Calculated properties

tetragonal cobalt manganite (CoMn2O4) (space group I4_1/amd) | HSE06 with independent particles | Abbe number ν_d calculated with HSE06 bands 15.9 | electronic dielectric constant ε_∞ (HSE06, IPA) 4.39 | α_HSE06(193 nm) 59.31 per μm